Computed values

crystal	system	functional	remark	Co 2p3/2 CLS relative to the substrate component [eV]
clean (0001) surface of cobalt	surface Co atom (bonded to 9 Co, and to O of the adsorbate; 0.3 Å above the adsorbate-free surface's top heavy atom) beside intact adsorbed N2O, θ = 1.19 nm⁻²	RPBE ΔSCF on r2SCAN+rVV10 geometries	at best metastable, as a reacted form is lower; about the mean of a spin-split line	-0.06